According to ωB97M-V//ωB97X-D3(BJ), gaseous Co(CO)3(NO) (name: tricarbonyl(nitrosyl)cobalt) (remark: spin-contaminated) has a Co(3d) character of the attached electron's orbital at the anion's equilibrium geometry of 48 %, a N(2p) character of the attached electron's orbital at the anion's equilibrium geometry of 18 %, an O(2p) character of the attached electron's orbital at the anion's equilibrium geometry of 13 %, a C(2p) character of the attached electron's orbital at the anion's equilibrium geometry of 12 % and a C(2s) character of the attached electron's orbital at the anion's equilibrium geometry of 5 %.